We ran rev-vdW-DF2 on B2NSb in P-6m2 and found that its energy of formation is 1.55 eV/atom.